RPBE//r2SCAN+rVV10 run on SiO2(0001) (α-quartz, 9.7 geminal SiOH/nm²), etch step (*O)SiF3 + HCl(g) + H2O(g) → *OH + H2O(g) + SiClF3(g) (HCl breaking the last Si-O back bond, with H2O as the proton's relay; once the site has reacted with 1 HF), in-plane cell area of 1.44 nm² (remark: not checked against measurements; a proton is already shared or passed in the adsorbed state) finished: ΔE_ads of the co-adsorbed reactant pair (negative if favorable) = -0.41 eV